Computed values

## gas-phase reaction P(SMe)3 → P(SMe)2 + SMe
PBE0-D3(BJ) results
interatomic distance from phosphorus to the sulfur atom of the leaving ligand in the reactant: 2.114 Å
Σ(Wiberg-Mayer bond orders) to the leaving ligand: 0.97
relaxed force constant of the bond that breaks: 193 N/m
Σq_Bader over the atoms of the leaving ligand, reactant state: -0.33 e
ΔE_elec for dissociation into unrelaxed fragments: 267 kJ/mol